Simulation summary

Ti3Fe2Ga3 (P-62m)
functional: DFT (r2SCAN)
Vzz(Ga): -6.54 ×10²¹ V/m²
quadrupole asymmetry parameter for gallium: 0.82
magnitude of CQ(Ga): 27.0 MHz
highest NQR transition frequency for Ga: 14.9 MHz

Tl3Cr2UTe6 (C2/m)
functional: r²SCAN+rVV10
average Tl Bader charge: 0.45 e
average Cr Bader charge: 1.01 e
average U Bader charge: 1.71 e
average Te Bader charge: -0.85 e

C12H14BiBr5N2 (P21, #4)
functional: r²SCAN+rVV10 shifted to the HSE06 gap
n(589 nm) at 26° from c: 1.97
real part of the refractive index for E ∥ b at 589 nm: 2.20
refractive index at 589 nm in a direction 14° from the a axis: 2.29

V5Fe4P4 (I4/m)
functional: DFT (r2SCAN)
remark: metallic, and in good metals electrons carry most of the heat
B/G: 1.89
longitudinal wave velocity: 7.22 km s⁻¹
shear wave velocity: 4.02 km s⁻¹
mean sound velocity vm: 4.48 km s⁻¹
Debye temperature TD: 579 K
minimum lattice thermal conductivity: 1.6 W/(m·K)

AsIn3Se3 (Pmn21, #31)
functional: r²SCAN+rVV10
B/G: 2.09
longitudinal wave velocity: 3.13 km s⁻¹
shear wave velocity: 1.69 km s⁻¹
mean sound velocity vm: 1.89 km s⁻¹
Debye temperature TD: 183 K
minimum lattice thermal conductivity: 0.38 W/(m·K)

Nd3InS6 (neodymium indium sulfide) (Pnnm, #58)
functional: DFT (r2SCAN)
effective mass of holes in the b direction: 0.86 mₑ
hole effective mass along c: 2.6 mₑ
effective hole mass parallel to a: 3.4 mₑ

Ir2In3 intermetallic (Immm, #71)
functional: DFT (r2SCAN)
remark: metallic, and in good metals electrons carry most of the heat
B/G: 2.84
longitudinal wave velocity: 4.05 km s⁻¹
shear wave velocity: 1.98 km s⁻¹
mean sound velocity vm: 2.23 km s⁻¹
Debye temperature TD: 248 K
minimum lattice thermal conductivity: 0.62 W/(m·K)

O5PuSb (C2/c, #15)
functional: r²SCAN+U
average Pu Bader charge: 2.69 e
average Sb Bader charge: 3.14 e
average O Bader charge: -1.17 e

Zr4CoNiP2 (zirconium cobalt nickel phosphide) (Pm, #6)
functional: DFT (r2SCAN)
shear modulus μ: 89.8 GPa
Young's modulus: 226 GPa
transverse contraction ratio: 0.26
ρ: 6.76 g cm⁻³
bulk modulus of elasticity: 155 GPa
A^U: 0.21

LiAc3Ti2O9 (lithium actinium titanium oxide) (P-3m1, #164)
functional: DFT (r2SCAN)
ΔE(VB1–VB2): 0.00 eV

RbCeCuSe3 (rubidium cerium copper selenide) (Cmcm, #63)
functional: r²SCAN+rVV10 shifted to the HSE06 gap
n(0): 2.61
ε_inf: 6.79
n(589 nm): 3.30
long-wavelength birefringence: 0.459
589 nm birefringence: 1.018
lowest photon energy with direct absorption coefficient α_dir ≥ 1 μm⁻¹: 1.84 eV

KLiReF6 (potassium lithium rhenium fluoride) (P-31c, #163)
functional: DFT (r2SCAN)
saturation magnetization: 0.25 T

Y3ReO7 (yttrium rhenium oxide) (C2221, #20)
functional: r²SCAN shifted to the HSE06 gap
RI at 589 nm (along a): 2.15
real part of the refractive index for E ∥ b at 589 nm: 2.31
refractive index nc at 589 nm: 2.23

La4ScZn intermetallic (P4/mmm, #123)
functional: DFT (r2SCAN)
CIELAB lightness L*: 85
a* coordinate in CIELAB color space: -1
CIE b*: 2
C*ab: 2

MnGaAl intermetallic (P42/mmc, #131)
functional: DFT (r2SCAN)
remark: metallic, and in good metals electrons carry most of the heat
B/G: 1.34
longitudinal wave velocity: 5.97 km s⁻¹
shear wave velocity: 3.65 km s⁻¹
mean sound velocity vm: 4.03 km s⁻¹
Debye temperature TD: 473 K
minimum lattice thermal conductivity: 1.1 W/(m·K)

BrCe3O4 (Cmcm, #63)
functional: r²SCAN+U
Vzz(Br): 5.19 ×10²¹ V/m²
quadrupole asymmetry parameter for bromine: 0.90
magnitude of CQ(Br): 38.8 MHz
highest NQR transition frequency for Br: 21.8 MHz

ScOBr (Pmmn)
functional: hybrid DFT (HSE06)
theoretical min. direct gap: 4.90 eV
theoretical fundamental gap including spin–orbit effects: 4.79 eV

CuNpCl6 (C2/m)
functional: r²SCAN+U+rVV10
average volume per atom: 25.7 Å³ per atom

In2SbP (P-4m2)
functional: r²SCAN+rVV10
slope of Eg versus pressure: 67.2 meV/GPa
theoretical volumetric deformation potential of the energy gap: -3.76 eV
theoretical slope of the minimum direct gap vs. ln(V/V0): -3.76 eV
bulk modulus of elasticity: 56.0 GPa

NiPtF6 (nickel platinum fluoride) (R-3, #148)
functional: r²SCAN+U
Curie temperature (Tc): 11 K
mean-field ordering temperature: 12 K
Weiss constant θ: 12 K
spin-wave bandwidth: 5.2 meV
spin stiffness D: 21 meV Å²
A_exch: 0.18 pJ/m
measured: Curie temperature = 8 K, Curie-Weiss temperature = 4 K (LiSbF6 type)

C17H12O3S (P21, #4)
functional: hybrid DFT (HSE06)
theoretical min. direct gap: 1.93 eV
theoretical fundamental gap including spin–orbit effects: 1.80 eV

SrRhO3 (strontium rhodium oxide) (Cmcm, #63)
functional: DFT (r2SCAN)
Drude plasma frequency: 1.65 eV
root-mean-square Fermi velocity: 2.11 ×10⁵ m/s
product of electrical resistivity ρ and carrier mean free path λ: 43.5 ×10⁻¹⁶ Ω m²
min. plasma freq.: 0.47 eV
plasma frequency along the direction where it is highest: 2.21 eV
figure of merit ρλ along the optimal transport axis: 29.8 ×10⁻¹⁶ Ω m²

tetragonal silver cadmium iodide (I-42m, #121)
functional: hybrid DFT (HSE06)
theoretical band-gap energy: 2.82 eV

V4FeGaC2 (vanadium iron gallium carbide) (P-6m2, #187)
functional: DFT (r2SCAN)
saturation magnetization: 0.18 T
DOS spin polarization at EF: -5 %